## crystalline InAlP2 (P-4m2) with 6.8×10²⁰ cm⁻³ of Ge impurities at 6.25% In-site occupancy, ordered alloy, periodic array of neutral dopants, at the undoped r2SCAN lattice, no spin-orbit coupling
DFT (r2SCAN) results
remark: not checked against measurements
theoretical mean energy of the majority-spin Ge s level in the gap (above the valence band edge): 1.61 eV
theoretical bottom of the majority-spin Ge s level in the gap (above the valence band edge): 1.52 eV
theoretical top of the majority-spin Ge s level in the gap (above the valence band edge): 1.67 eV
filling of the majority-spin Ge s level in the gap: 96 %
share on Ge of the majority-spin Ge s level in the gap: 27 %